Calculated properties

At the r2SCAN meta-GGA level, Gd on the Ta site in orthorhombic tritantalum pentanitride (4c site, 6-fold coordinated by nitrogen, average site–N distance 2.08 Å) shows a unpaired electrons outside 4f shells (charge +2) of 0.0 and a unpaired electrons outside 4f shells (charge +1) of 1. At the r2SCAN meta-GGA level, Ce on the Dy site in cubic dysprosium sesquioxide (at the 8a Wyckoff position with 6 O nearest neighbours, average distance 2.28 Å) (remark: the spin is unsure) shows a unpaired electrons outside 4f shells (charge +1) of 0.0, a unpaired electrons outside 4f shells (charge 0) of 1 and a unpaired electrons outside 4f shells (charge -1) of 2.